formula & space group & system & functional & remark & result \\
\hline
monoclinic VFrTe2 & #15 & Cs-on-Fr substitution (Cs_Fr), 25% Cs-doped & HSE06 & doubtful & calculated max. energy gap near EF 0.601 eV; calculated gap between the highest occupied and lowest unoccupied levels 0.601 eV \\
trigonal OsZrAs & #157 & neutral missing As atom (v_As) (next to 3 Os and 6 Zr), 27-site supercell & r2SCAN & - & average outward movement of the atoms coordinating the defect site -0.160 angstrom; greatest distance moved by any host atom 0.289 angstrom \\